Simulation summary

- cubic strontium osmium hydride Sr2OsH6 (space group Fm-3m, no. 225): OFR2 calculated Eg 2.58 eV